First-principles data

Compound & Space group & System & Method & Remark & Energy of substitution [eV] \\
\hline
magnesium platinum phosphide MgPt$_{5}$P & P4/mmm, #123 & $\mathrm{Ag_{Mg}}$, substituted fraction x = 1/4 & SOGGA & - & 2.89 \\
Ni$_{2}$GaGeO$_{6}$ & R3, #146 & $\mathrm{In_{Ga}}$, substituted fraction x = 1/4 & DFT-HSE06 & doubtful: it includes the strain energy of another functional's geometry & 0.67 \\
lanthanum cobalt boride LaCo$_{4}$B$_{4}$ & P4$_{2}$/n, #86 & $\mathrm{Sr_{La}}$, substituted fraction x = 1/4 & r²SCAN+SOC & doubtful: it includes the strain energy of another functional's geometry & 1.00 \\
Rb2NaScBr6 & I4/m & I substituting for Br (2-fold site), 1 in 30 & PET-OMat-S (machine-learned potential) & - & 0.69 \\